DFT results

In6S2Se2Te5 in C2/m was studied in r2SCAN+D3(BJ), where its average first-shell bond length around the In site equals 2.886 Å.